Computed values

amorphous In-Zn mixed oxide with a molar In-to-Zn ratio of 1:3, Zn atom (bonded to 4 O; 3.43 Å from the defect) at an O vacancy with one H 3.4 Å away (charge -1; as H on metal; the missing O was bonded to 3 In and 1 Zn; the metals nearest to the vacant site are In at 1.7 Å, Zn at 2.0 Å, Zn at 2.2 Å, Zn at 2.7 Å and Zn at 3.0 Å)
functional: r2SCAN meta-GGA
remark: such values missed their lab check; a learned potential made the glass; it may ionize in a larger cell; metals trap two of the electrons, and in HSE06 such forms are almost never as stable as charge +1
electric quadrupole interaction constant C_Q(⁶⁷Zn): -8.6 MHz
asymmetry parameter of the nuclear quadrupole interaction: 0.70

amorphous Ga-Zn mixed oxide with a molar Ga-to-Zn ratio of 1:1, Zn atom (bonded to 4 O; 2.80 Å from the defect) at interstitial H (charge +1; as a hydroxyl; nearest metals Zn at 2.5 Å, Ga at 2.5 Å, Ga at 2.5 Å, Ga at 2.6 Å and Zn at 2.8 Å)
functional: HSE06 on r2SCAN geometries
remark: such values missed their lab check; a learned potential made the glass; includes a lasting rearrangement of the glass
electric quadrupole interaction constant C_Q(⁶⁷Zn): -12.5 MHz

amorphous In-Zn oxide (In:Zn = 1:2), Zn atom (bonded to 5 O; 3.86 Å from the defect) at interstitial H (charge -1; as a hydroxyl; nearest metals Zn at 2.2 Å, In at 2.5 Å, Zn at 2.5 Å, Zn at 2.6 Å and Zn at 2.7 Å)
functional: HSE06 on r2SCAN geometries
remark: such values missed their lab check; a learned potential made the glass; it may ionize in a larger cell; metals trap two of the electrons, and in HSE06 such forms are almost never as stable as charge +1; includes a lasting rearrangement of the glass
electric quadrupole interaction constant C_Q(⁶⁷Zn): 7.8 MHz

amorphous Ga-Zn oxide (Ga:Zn = 1:2), Zn atom (bonded to 4 O; 3.87 Å from the defect) at an O vacancy (charge +2; the missing O was bonded to 4 Zn; nearest metals Zn at 2.4 Å, Zn at 2.5 Å, Zn at 2.7 Å, Zn at 2.8 Å and Zn at 3.2 Å)
functional: HSE06 on r2SCAN geometries
remark: such values missed their lab check; a learned potential made the glass
electric quadrupole interaction constant C_Q(⁶⁷Zn): 32.1 MHz

amorphous In-Zn mixed oxide with a molar In-to-Zn ratio of 1:5, Zn atom (with a share of the trapped electrons; neighbours O at 1.91 and 2.03 Å; nearest metal Zn at 2.34 Å; 2.6 Å from the defect) at interstitial H (charge -1; as a hydroxyl; nearest metals Zn at 2.3 Å, Zn at 2.3 Å, Zn at 2.6 Å, In at 2.6 Å and In at 2.6 Å)
functional: HSE06 on r2SCAN geometries
remark: such values missed their lab check; a learned potential made the glass; metals trap two of the electrons, and in HSE06 such forms are almost never as stable as charge +1
electric quadrupole interaction constant C_Q(⁶⁷Zn): 45.4 MHz
asymmetry parameter of the nuclear quadrupole interaction: 0.41

amorphous Ga-Zn mixed oxide with a molar Ga-to-Zn ratio of 2:1, Zn atom (bonded to 4 O at 1.90 to 2.00 Å), defect-free, quenched sample 5
functional: r2SCAN meta-GGA
remark: such values missed their lab check; a learned potential made the glass
electric quadrupole interaction constant C_Q(⁶⁷Zn): -12.6 MHz
asymmetry parameter of the nuclear quadrupole interaction: 0.54

amorphous In-Ga-Zn-O (In:Ga:Zn = 5:1:6), Zn atom (neighbours O at 1.88, 1.88 and 1.90 Å; nearest metal Zn at 2.63 Å; 2.14 Å from the defect) at an O vacancy (charge +2; the missing O was bonded to 2 In and 2 Zn; nearest metals Zn at 2.1 Å, In at 2.2 Å, In at 2.6 Å, Zn at 2.8 Å and Zn at 3.1 Å)
functional: LAK on r2SCAN geometries
remark: such values missed their lab check; a learned potential made the glass
electric quadrupole interaction constant C_Q(⁶⁷Zn): 58.4 MHz
asymmetry parameter of the nuclear quadrupole interaction: 0.09

amorphous Ga-Zn mixed oxide with a molar Ga-to-Zn ratio of 1:5, Zn atom (bonded to 4 O; 3.32 Å from the defect) at interstitial H (charge -1; as H on metal; nearest metals Zn at 1.7 Å, Zn at 1.7 Å, Ga at 2.9 Å, Zn at 3.2 Å and Zn at 3.2 Å)
functional: LAK on r2SCAN geometries
remark: such values missed their lab check; a learned potential made the glass; usually not the lowest form at this charge
electric quadrupole interaction constant C_Q(⁶⁷Zn): 19.3 MHz

amorphous In-Ga-Zn-O (In:Ga:Zn = 2:1:3), Zn atom (bonded to 5 O at 1.94 to 2.30 Å), defect-free, quenched sample 4
functional: HSE06 on r2SCAN geometries
remark: such values missed their lab check; a learned potential made the glass
electric quadrupole interaction constant C_Q(⁶⁷Zn): -20.0 MHz

amorphous In-Ga-Zn-O (In:Ga:Zn = 1:3:6), Zn atom (bonded to 5 O; 2.70 Å from the defect) at an O vacancy with one H 2.9 Å away (charge -1; as H on metal; the missing O was bonded to 1 Ga and 2 Zn; the metals nearest to the vacant site are Ga at 1.5 Å, Zn at 1.7 Å, Zn at 1.8 Å, Zn at 2.7 Å and Ga at 3.3 Å)
functional: LAK on r2SCAN geometries
remark: such values missed their lab check; a learned potential made the glass; metals trap two of the electrons, and in HSE06 such forms are almost never as stable as charge +1
electric quadrupole interaction constant C_Q(⁶⁷Zn): 19.9 MHz